Simulation summary

[r²SCAN+rVV10] CoNi2Ga6 (space group P-3m1), Li substituting for Ni, 1 in 8 (remark: doubtful): substitutional energy = 1.09 eV
[r²SCAN+SOC] Ca2La2Ir (space group P2/m), Pt_Ir defect, 1 in 6 (remark: doubtful: it includes the strain energy of another functional's geometry): substitutional energy = -0.61 eV